Task: estimate the transition-state theory on optB88-vdW//r2SCAN+rVV10 (no better than guessing on published processes) result for the initial uptake of MoOCl4 after the inhibitor acetylacetone (enol) (100 Pa; a full layer wherever it stays) on bare TiN(100) versus amorphous SiO2 with 4.1 OH per nm² (precursor at 10 Pa) (remark: r2SCAN+rVV10 missed its lab check on sticking probabilities; first steps on ideal surfaces, not a film's selectivity; one patch of a glass that a learned potential made; the limits are for a further step that takes 1 s or no time; the slab has a lower form; this approach missed its lab check on selectivity; uptake on TiN(100) may be too high).
Answer: lower limit of the base-10 logarithm of the rate of uptake on TiN(100) relative to that on SiO$_{2}$ at 550 °C -4.6 and upper limit of log10 of the uptake rate on TiN(100) over that on SiO$_{2}$ at 550 °C 2.4